amorphous phase of InGaZnO4 (3 K/ps quench), O atom (bonded to 1 In, 1 Ga and 2 Zn; 3.15 Å from the defect) at an O vacancy holding one H (charge -1; as H on metal; the missing O was bonded to 1 In, 1 Ga and 2 Zn; nearest metals Zn at 1.6 Å, Zn at 1.9 Å, Ga at 2.2 Å, In at 2.6 Å and Ga at 3.0 Å)
functional: r²SCAN
remark: such values missed their lab check; a learned potential made the glass; metals trap two of the electrons, and in HSE06 such forms are almost never as stable as charge +1
¹⁷O quadrupole coupling C_Q (eQV_zz/h): -1.70 MHz
quadrupole asymmetry parameter η: 0.86

normal Al-O bond near the interface of a-Al2O3 on a-InGaZnO4, 0.3 Å into the amorphous InGaZnO4 from interface 1, total charge 0, reaction: among the atoms of Al-O + HF, a step that breaks In-O, In-O, In-O, In-O, In-O, O-Al and O-H and forms In-F, In-O, In-O, In-O, In-O, O-Al and O-H
functional: r2SCAN+rVV10
remark: one path at one site in one model; may include a change elsewhere in the stack; not checked against measurements
energy difference between final and initial states, E_f − E_i: 0.23 eV

amorphous mixed oxide of indium, gallium and zinc in the atomic proportions 3:1:2, O atom (bonded to 3 In and 1 Zn at 1.94 to 2.34 Å), melt-quench model no. 7, without defects
functional: LAK on r2SCAN geometries
remark: such values missed their lab check; a learned potential made the glass
¹⁷O quadrupole coupling C_Q (eQV_zz/h): -1.73 MHz

C54-TiSi2, Ge–vacancy pair moving on the Ti sublattice, path: the lowest for long-range travel along one line
functional: r²SCAN
remark: a rival form or path lies close; not checked against measurements
volume of migration, defined as +∂E_m/∂p: 13.8 Å^3
strain derivative of the migration barrier for biaxial strain in the (001) plane (tensile positive): -178 meV/%
strain derivative of the migration barrier for uniaxial stress along [100] (tensile strain positive): -46 meV/%

amorphous Ga2O3, Ga atom (bonded to 4 O and 1 H; to 4 O without the defect; 1.93 Å from the defect) at an O vacancy holding one H (charge -1; as H on metal; the missing O was bonded to 3 Ga; nearest metals Ga at 1.3 Å, Ga at 1.8 Å, Ga at 2.5 Å, Ga at 3.0 Å and Ga at 3.1 Å)
functional: HSE06 on r2SCAN geometries
remark: such values missed their lab check; a learned potential made the glass; metals trap two of the electrons, and in HSE06 such forms are almost never as stable as charge +1
⁷¹Ga quadrupolar coupling constant C_Q: 19.3 MHz

MoCl4 on the (110) surface of molybdenum
functional: optB88-vdW//rev-vdW-DF2
remark: the same calculation in rev-vdW-DF2 missed its lab check; some starts fell apart, so it may be short-lived
ΔE_ads (negative for stable adsorption): -5.64 eV
ΔE_f (vs. Mo(s), HCl(g), H2(g)): -6.44 eV

SiOCN glass (H atomic fraction 11%, model stoichiometry Si40O40N18C10H14), one Cl2 molecule
functional: transition-state theory on rev-vdW-DF2 on r2SCAN+rVV10 geometries
remark: not checked against measurements; the glass is a bond-switching model; may hold only below about 10^4 Pa; for the intact gas, which may also react with the glass; may be too low, as a cell with no path isn't counted; uncertain by an order of magnitude or more; a real film may be far more permeable
log10 permeability in mol/(m s Pa) at 25 °C (dilute-gas limit, median of 2 cells): -26.3

alpha-Al2O3 (R-3c), interstitial O next to interstitial O, charge +1, spin 1/2, about C1 symmetry, nucleus: O with 1 O at 1.39 Å and 2 Al at 1.80 to 1.83 Å, part of the defect, 2.14 Å from the atom with the most spin
functional: r2SCAN on HSE06 geometries
remark: in a test radical the isotropic part was over 25% off the all-electron value
a_iso(¹⁷O): -8.50 MHz
axial component of the ¹⁷O hyperfine tensor, (A∥ − A_iso)/2: -12.6 MHz

O2(ads) → 2 O(ads) on Rh(111) with 9.9 preadsorbed O atoms per nm², A = 1.01 nm²
functional: rev-vdW-DF2
remark: the layer rearranges into a higher form than its reference, and a lower one may exist; the search may have missed a lower arrangement of the layer
r‡(O–O), breaking bond: 1.81 Å
magnitude of the TS imaginary frequency with the slab atoms held fixed: 341 cm-1
Bader charge on the adsorbate in the transition state (net): -0.87 e
ZPE(TS) − ZPE(reactant state): -0.03 eV

isolated system of one neutral manganese atom and one neutral rhodium atom, ΔE = E_pair − ΣE_atom, lowest electronic state identified
functional: scalar-relativistic Hartree-Fock
remark: not checked against measurements
two-body interaction energy at 2 Å separation: 2.438 eV

HMe-amd adsorbed on Ni/Si-terminated NiSi(111), HMe-amd: N,N'-dimethylacetamidine
functional: detailed balance with unit sticking on RPBE//rev-vdW-DF2
remark: the same calculation in rev-vdW-DF2 missed its lab check on binding energies
log10 of the desorption rate constant in s⁻¹ at 200 °C: 10.5
log10 of the desorption rate constant in s⁻¹ at 300 °C: 12.2
log10 of the desorption rate constant in s⁻¹ at 400 °C: 13.3

[In(C5H7O2)(OH)(H2O)3]⁺ cation in water, octahedral, singlet, ligand bound by 2 carbonyl O; ligand, in any protonation state: acetylacetonate
functional: ωB97M-V/SMD//B3LYP-D4 with no outer waters
lowest Wiberg bond order from In to the ligand's carbonyl O: 0.37
highest Wiberg bond order from In to the ligand's carbonyl O: 0.38
Wiberg bond order of the In–hydroxide bond: 0.60
Wiberg bond index between indium and the aqua ligand: 0.26

gas-phase negative ion formation via e⁻ + SeH(SiH3) → Se(SiH3)⁻ + H
functional: ωB97M-V//ωB97X-D3(BJ)
remark: not checked against measurements
thermodynamic threshold (T = 0 K): 0.62 eV

an antiparallel bilayer of WS2 on MoS2 in AbA CbC stacking, sites lettered from the bottom, anions in capitals, strained to a common lattice, doped by two symmetric gates, carriers at 300 K, atoms held fixed
functional: r2SCAN+rVV10
remark: not checked against measurements; rough if the carriers fill a light pocket
Fermi level relative to the valence band maximum at a hole density of 3×10¹³ cm⁻²: -65 meV
Fermi level relative to the valence band maximum at a hole density of 1×10¹³ cm⁻²: -7 meV
Fermi level relative to the valence band maximum at a hole density of 0.3×10¹³ cm⁻²: 33 meV
Fermi-level offset E_F − E_c at an n-type sheet carrier concentration of 0.3×10¹³ cm⁻²: -26 meV
Fermi-level offset E_F − E_c at an n-type sheet carrier concentration of 1×10¹³ cm⁻²: 15 meV
Fermi-level offset E_F − E_c at an n-type sheet carrier concentration of 3×10¹³ cm⁻²: 62 meV

RhAl (Pm-3m, no. 221), freestanding (100) thin film (t = 0.74 nm), 5 atomic layers, Al-terminated on both sides, T = 300 K, transport along [010]
functional: PBEsol + non-self-consistent spin-orbit coupling on rescaled r2SCAN geometries
remark: not checked against measurements; functionals differ widely on its moments; run without spin, though it may be magnetic
ballistic conductance per unit width at E − E_F = -0.2 eV: 5.42 G₀/nm
ballistic conductance per unit width at E − E_F = -0.1 eV: 7.05 G₀/nm
ballistic conductance per unit width at E − E_F = +0.1 eV: 9.27 G₀/nm
ballistic conductance per unit width at E − E_F = +0.2 eV: 10.7 G₀/nm

aqueous-phase water attack that cleaves the Si-C bond of a low-k carbon-doped oxide model (the Si(CH3)3-CH3 cluster), 3 further explicit waters, in pure water, dissociative path
functional: ωB97M-V/SMD//B3LYP-D4
remark: this method missed its lab check
effective activation Gibbs energy at 25 °C (maximum rise above the lowest preceding minimum, reactants included): 216.9 kJ/mol
log10 of the Eyring rate constant per bond (s⁻¹) in pure water at 25 °C: -25.2

single H trapped at an O vacancy in amorphous Ga–Zn–O with an Ga:Zn cation ratio of 5:1, q = 0, H–Ga = 1.54 Å, H–Zn = 2.23 Å, nearest O at 2.63 Å from H
functional: r²SCAN
remark: a learned potential made the glass
Bader charge on H: -0.37 e

4H-SiC (P63mc), B on C's site, 4H polytype, quasi-cubic (k) C site, charge -1, no free-carrier scattering, 1e20 defects/cm³, averaged over directions
functional: HSE06 (partly with r2SCAN force constants) + T-matrix and Boltzmann transport
remark: the same calculation in r2SCAN missed its lab check on dopants that give free carriers; the defect's scattering is probably a little low; the change in the bonds probably reaches beyond the atoms calculated
κ_L (300 K, defect IFC perturbation only): 430 W m⁻¹ K⁻¹

β-phase Si3N4(0001) covered by 6.0 OH and 6.0 NH per nm², reaction O-H* + Hf(MeCp)2Me(OMe) → O-Hf(MeCp)2(OMe)* + CH4 (Hf(MeCp)2Me(OMe) = methoxo(methyl)bis(methylcyclopentadienyl)hafnium), surface cell area 1.50 nm², p = 10 Pa
functional: transition-state theory on r2SCAN+rVV10
remark: this method missed its lab check on sticking probabilities; a lower path may exist; the slab has a lower form; with estimated vibrations
log₁₀ of the net reaction rate per surface site (s⁻¹) at 150 °C, side reactions ignored: 0.9
log₁₀ of the net reaction rate per surface site (s⁻¹) at 250 °C, side reactions ignored: 0.4
log₁₀ of the net reaction rate per surface site (s⁻¹) at 350 °C, side reactions ignored: 0.1
log₁₀ of the net reaction rate per surface site (s⁻¹) at 450 °C, side reactions ignored: -0.1

B-doped polar orthorhombic ZrO2 (Pca2₁) with B on 6.25% of cation sites and charge-compensating vacancies on 1.56% of O sites, 0 GPa, Zr30B2O63 quasirandom supercell, single configuration
functional: r²SCAN
direction-averaged clamped-strain static permittivity: 24.4
static k value along the long a-axis at fixed strain: 21.0
static dielectric tensor component ε_22 at constant strain: 24.9
static dielectric constant parallel to the polarization axis c at constant strain: 27.1

HfZrO4 (Pc, no. 7), Hf-site La, polar orthorhombic phase, Hf and Zr in alternate (001) planes, charge 0, spin 1/2, about C1 symmetry, nucleus: Hf with 7 O at 2.02 to 2.23 Å, 2.2 Å from the atom with the most spin
functional: PBEsol on HSE06 geometries
remark: a lower, rearranged state exists; the defect's images may have set the spin's place
integrated spin magnetization in the atom's Voronoi volume: -0.011 electrons

isolated system of one neutral potassium atom and one neutral krypton atom, spin treatment: unrestricted, state: lowest found
functional: scalar-relativistic Hartree-Fock
remark: unlike r2SCAN's
net number of unpaired spins at a separation of 0.9 Å: 3

LaNiC2 (Amm2, no. 38), r²SCAN geometry, a < b < c setting
functional: HSE06 + Boltzmann transport with a constant mean free path
remark: the same calculation in r2SCAN missed its lab check; a component's sign depends on the scattering that is assumed; so anisotropic that a polycrystal's value can lie far from the mean
ordinary R_H at 295 K (H ∥ a, low-field limit, negative if electron-like): 5.38 ×10⁻¹⁰ m³/C
ordinary Hall coefficient R_0 at 295 K in a weak field parallel to b (negative for electron-like carriers): -1.68 ×10⁻¹⁰ m³/C
low-field ordinary Hall coefficient R_H at 295 K for B ∥ c: -0.499 ×10⁻¹⁰ m³/C
directional mean of the ordinary Hall coefficient for ω_cτ ≪ 1 at 295 K (R_H < 0 for electrons): 1.07 ×10⁻¹⁰ m³/C

dehydrated amorphous SiO2 surface exposing strained silicon atoms and bearing 1.4 free OH groups per square nanometer, N atom (bonded to 2 C, and to Si of the surface) of intact adsorbed pyridine, at a coverage of 0.69/nm²
functional: r2SCAN+rVV10
remark: one small patch, and a learned potential made the glass; the surface is metastable, as it has a lower form
d_N-C: 1.34 Å
N–Si bond length to the surface: 1.89 Å
vertical offset Δz from the highest non-H atom of the pre-adsorption surface: 0.2 Å

RuH(PF3)3 on CsCl-structured RuSi(110), mixed Ru/Si termination
functional: RPBE//rev-vdW-DF2
remark: the same calculation in rev-vdW-DF2 missed its lab check
energy of formation from Ru(s), HF(g), PH3(g) and H2(g): -5.01 eV

wurtzite GaN doped with 8.33% Sc on the cation sites, (0001) growth plane, +3% biaxial strain, disorder represented by a single quasi-random Ga44Sc4N48 supercell
functional: r²SCAN
remark: not checked against measurements
longitudinal bulk acoustic wave velocity along the c axis, open circuit: 7.45 km s⁻¹

F atom transfer from adsorbed NbF2 to the Si-terminated NbSi2(10-12) surface, leaving NbF*
functional: harmonic transition-state theory on optB88-vdW//rev-vdW-DF2
remark: the same calculation in rev-vdW-DF2 missed its lab check on barriers; the saddle has no imaginary mode on a rigid slab
log10 of the backward rate constant in site⁻¹ s⁻¹ at 300 °C and unit coverages: 5.8

amorphous Ga-Zn oxide (Ga:Zn = 2:1), O atom (bonded to 2 Ga and 1 Zn; 3.24 Å from the defect) at interstitial H (charge -1; as H on metal; nearest metals Ga at 1.6 Å, Zn at 1.8 Å, Ga at 2.9 Å, Ga at 3.2 Å and Zn at 3.2 Å)
functional: HSE06 on r2SCAN geometries
remark: such values missed their lab check; a learned potential made the glass; usually not the lowest form at this charge; includes a lasting rearrangement of the glass
¹⁷O quadrupole coupling C_Q (eQV_zz/h): 5.13 MHz

wurtzite Al0.75Sc0.25N doped with 8.33% B on the cation sites, (0001) growth plane, -2% biaxial strain, disorder represented by a single quasi-random Al32Sc12B4N48 supercell
functional: LDA
remark: not checked against measurements
lattice parameter a: 3.123 Å
c-axis lattice constant: 5.005 Å

amorphous In-Ga-Zn oxide (In:Ga:Zn = 1:3:2), H atom (neighbours Ga at 1.62 Å (which has 3 O), Ga at 1.84 Å (3 O); nearest O at 2.83 and 2.90 Å) at an O vacancy holding one H (charge 0; as H on metal; the missing O was bonded to 2 Ga and 1 Zn; nearest metals Ga at 1.8 Å, Ga at 1.9 Å, Zn at 2.6 Å, Ga at 3.5 Å and Zn at 3.6 Å)
functional: HSE06 on r2SCAN geometries
remark: not checked against measurements; a learned potential made the glass; this form is never the stable one in HSE06
¹H Fermi contact hyperfine coupling: 7.9 MHz
A_min(¹H) (hyperfine principal value of smallest magnitude): -4.1 MHz
principal hyperfine parameter A_ii of ¹H (second largest in magnitude): -4.3 MHz
¹H hyperfine coupling tensor principal component (largest in magnitude): 32.0 MHz

rutile SnO2 (P42/mnm), N on O's site next to a vacancy of O, charge +2, spin 1/2, about C2v symmetry, nucleus: O with 3 Sn at 2.04 to 2.11 Å, 2.85 Å from the atom with the most spin, mean of 4 alike
functional: DD-PBE0 on HSE06 geometries
a_iso(¹⁷O): -1.57 MHz
axial component of the ¹⁷O hyperfine tensor, (A∥ − A_iso)/2: -3.38 MHz
¹⁷O quadrupole coupling constant: 6.52 MHz
integrated spin magnetization in the atom's Voronoi volume: 0.015 electrons

gas-phase dissociation ZrCpMe2 → ZrCpMe + CH3
functional: PBE0-D3(BJ)//ωB97X-D3(BJ)
remark: not checked against measurements
bond dissociation energy at 0 K: 2.89 eV